Calculated properties

Compound & System & Theory & Remark & Thermochemical threshold energy at 0 K [eV] \\
\hline
gas-phase dissociative ionization e⁻ + ZrCl2(NMe2) → ZrCl(NMe2)⁺ + Cl + 2 e⁻ & - & ωB97M-V//ωB97X-D3(BJ) & not checked against measurements & 11.62 \\
the gas-phase dissociative ionization e⁻ + BaH2 → BaH + H⁺ + 2 e⁻ & - & CCSD(T)//ωB97X-D3(BJ) & not checked against measurements & 16.00 \\
gas-phase dissociative ionization e⁻ + ReO2Me → Re(O)Me⁺ + O + 2 e⁻ & - & ωB97M-V//ωB97X-D3(BJ) & not checked against measurements; a ground state's spin is unsure & 15.12 \\
gas-phase dissociative ionization e⁻ + SnMe2(OH)2 → SnMe(OH)2 + CH3⁺ + 2 e⁻ & - & r²SCAN-D4//ωB97X-D3(BJ) & not checked against measurements & 12.72 \\
H-loss channel forming CoHF⁻ in DEA to gaseous CoH$_{2}$F & - & r²SCAN-D4//ωB97X-D3(BJ) & not checked against measurements; a ground state's spin is unsure; a species has a lower, rearranged form & -0.74 \\
process CFClI$_{2}$(g) + e⁻ → CClI$_{2}$(g) + F⁺(g) + 2e⁻ & - & CCSD(T)//ωB97X-D3(BJ) & - & 21.61 \\
gas-phase dissociative electron attachment e⁻ + Ta(OMe)4 → Ta(OMe)3⁻ + OCH3 & - & PBE0-D3(BJ)//ωB97X-D3(BJ) & not checked against measurements & 4.11 \\
polar dissociation of an isolated W(OH)4 molecule to W(OH)3⁺ and OH⁻ by electron impact & - & B2GP-PLYP-D3(BJ)//ωB97X-D3(BJ) & not checked against measurements & 8.95 \\
dissociative electron ionisation of isolated Ga(SiH$_{3}$)$_{2}$ (products: Ga(SiH$_{3}$), SiH$_{3}$⁺, 2 e⁻) & - & B2GP-PLYP-D3(BJ)//ωB97X-D3(BJ) & not checked against measurements & 9.50 \\
gas-phase DEA channel Nb(NH$_{2}$)$_{5}$ + e⁻ → Nb(NH$_{2}$)$_{4}$⁻ + NH$_{2}$ & - & PBE0-D3(BJ)//ωB97X-D3(BJ) & not checked against measurements; a ground state's spin is unsure & 3.08 \\
gas-phase dissociative ionization e⁻ + GeCl2(NCMe) → GeCl2 + MeCN⁺ + 2 e⁻ & NCMe: acetonitrile & B2GP-PLYP-D3(BJ)//ωB97X-D3(BJ) & not checked against measurements & 12.57 \\
the gas-phase dissociative electron attachment e⁻ + Nb(O)H → NbO⁻ + H & - & r²SCAN-D4//ωB97X-D3(BJ) & not checked against measurements & 1.80 \\
gas-phase DEA channel Fe(NO)$_{2}$ + e⁻ → Fe(NO)⁻ + NO & - & r²SCAN-D4//ωB97X-D3(BJ) & not checked against measurements & 1.53 \\
dissociative electron ionisation of isolated GeH$_{3}$(SH) (products: GeH$_{3}$, SH⁺, 2 e⁻) & - & B2GP-PLYP-D3(BJ)//ωB97X-D3(BJ) & not checked against measurements & 13.57 \\
the gas-phase dissociative ionization e⁻ + YOF → YO + F⁺ + 2 e⁻ & - & B2GP-PLYP-D3(BJ)//ωB97X-D3(BJ) & not checked against measurements & 23.22 \\
process InFBr(g) + e⁻ → InF(g) + Br⁺(g) + 2e⁻ & - & PBE0-D3(BJ)//ωB97X-D3(BJ) & not checked against measurements & 13.12 \\
gas-phase dissociative ionization e⁻ + TiCl3(OPh) → TiCl2(OPh)⁺ + Cl + 2 e⁻ & - & PBE0-D3(BJ)//ωB97X-D3(BJ) & not checked against measurements; a ground state's spin is unsure & 11.94 \\
the gas-phase ion-pair formation e⁻ + WF3(NH2) → WF3⁺ + NH2⁻ + e⁻ & - & B2GP-PLYP-D3(BJ)//ωB97X-D3(BJ) & not checked against measurements; a ground state's spin is unsure & 11.62 \\
the gas-phase dissociative electron attachment e⁻ + ZnEt(nPr) → Zn(nPr)⁻ + C2H5 & - & CCSD(T)//ωB97X-D3(BJ) & not checked against measurements & 2.05 \\
dissociative electron ionisation of isolated TiCl$_{2}$(OH)$_{2}$ (products: TiCl$_{2}$(OH), OH⁺, 2 e⁻) & - & r²SCAN-D4//ωB97X-D3(BJ) & not checked against measurements & 17.58 \\
the gas-phase dissociative electron attachment e⁻ + BrCl → Br⁻ + Cl & - & CCSD(T)//ωB97X-D3(BJ) & not checked against measurements & -1.14 \\
the gas-phase dissociative ionization e⁻ + Ta(tBu)Cl4 → Ta(tBu)Cl3⁺ (rearranged) + Cl + 2 e⁻ & - & B2GP-PLYP-D3(BJ)//ωB97X-D3(BJ) & not checked against measurements & 10.16 \\
process NF$_{2}$Cl(g) + e⁻ → NF$_{2}$(g) + Cl⁺(g) + 2e⁻ & - & CCSD(T)//ωB97X-D3(BJ) & not checked against measurements & 14.37 \\
the gas-phase ion-pair formation e⁻ + Mg(SiH3)Cl → MgCl⁺ + SiH3⁻ + e⁻ & - & ωB97M-V//ωB97X-D3(BJ) & not checked against measurements & 8.80 \\
the gas-phase dissociative ionization e⁻ + SnH2(OH)2 → SnH2(OH) + OH⁺ + 2 e⁻ & - & r²SCAN-D4//ωB97X-D3(BJ) & not checked against measurements & 16.78 \\
gas-phase dissociative electron attachment e⁻ + AsMe2(SMe) → AsMe2 + SMe⁻ & - & B2GP-PLYP-D3(BJ)//ωB97X-D3(BJ) & not checked against measurements & 0.86 \\
gas-phase ion-pair formation e⁻ + nOctSH → CH3CH2CH2CH2CH2CH2CH2CH2S⁺ (rearranged) + H⁻ + e⁻ & parent molecule: 1-octanethiol & r²SCAN-D4//ωB97X-D3(BJ) & not checked against measurements & 9.33 \\
SF$_{4}$⁺ formation from gas-phase SF$_{4}$Br (e⁻ + SF$_{4}$Br → SF$_{4}$⁺ + Br + 2e⁻) & - & ωB97M-V//ωB97X-D3(BJ) & not checked against measurements; a species has a lower, rearranged form; the neutral has a lower form & 10.86 \\
dissociative electron ionisation of an isolated Si(SiH$_{3}$)$_{2}$ molecule into Si(SiH$_{3}$)⁺, neutral SiH$_{3}$ and 2 outgoing electrons & - & B2GP-PLYP-D3(BJ)//ωB97X-D3(BJ) & not checked against measurements & 10.25 \\
the gas-phase dissociative electron attachment e⁻ + PdI2 → PdI + I⁻ & - & CCSD(T)//ωB97X-D3(BJ) & not checked against measurements & -1.22 \\
process WCl$_{2}$Br(g) + e⁻ → WCl$_{2}$(g) + Br⁺(g) + 2e⁻ & - & ωB97M-V//ωB97X-D3(BJ) & not checked against measurements; a ground state's spin is unsure & 15.45 \\
gas-phase dissociative electron attachment e⁻ + Ru(Me-amd)(CO)2 → Ru(CO)2⁻ + Me-amd & Me-amd: N,N'-dimethylacetamidinato & ωB97M-V//ωB97X-D3(BJ) & not checked against measurements & 2.83 \\